ωB97M-V//ωB97X-D3(BJ) predicts that the gas-phase dissociation GeMe3(OPh)⁻ → GeMe2(OPh) + CH3⁻ (remark: not checked against measurements; the ion is at best metastable) has an E_diss at 0 K of 2.74 eV. ωB97M-V//ωB97X-D3(BJ) gives the gas-phase dissociation InF3(NHMe2)⁺ (in loosely held pieces) → InF3⁺ + HNMe2 (remark: not checked against measurements) an E_diss at 0 K of 5.37 eV. ωB97M-V//ωB97X-D3(BJ) gives the gas-phase dissociation Si(NMe2)2(OH)⁺ → Si(NMe2)(OH) + NMe2⁺ (remark: not checked against measurements; a ground state's spin is unsure; the ion is taken intact, though it has a lower isomer) an E_diss at 0 K of 5.24 eV. ωB97M-V//ωB97X-D3(BJ) predicts that the gas-phase dissociation HfCl3Br⁺ → HfCl3 + Br⁺ (remark: not checked against measurements) has an E_diss at 0 K of 5.28 eV. ωB97M-V//ωB97X-D3(BJ) gives the gas-phase dissociation CF2Br⁺ → CF2⁺ + Br (remark: not checked against measurements) an E_diss at 0 K of 4.40 eV. ωB97M-V//ωB97X-D3(BJ) gives the fragmentation of gaseous AlHFCl⁺ to AlFCl⁺ and a neutral H atom (remark: not checked against measurements) an E_diss at 0 K of 0.30 eV. ωB97M-V//ωB97X-D3(BJ) predicts that the gas-phase dissociation TeH(SiMe3)⁺ → TeH + SiMe3⁺ (remark: not checked against measurements) has an E_diss at 0 K of 1.09 eV. ωB97M-V//ωB97X-D3(BJ) predicts that the gas-phase dissociation MoCp(allyl)(CO)2⁻ (rearranged) → MoCp(CO)2⁻ + allyl (remark: not checked against measurements) has an E_diss at 0 K of 2.16 eV.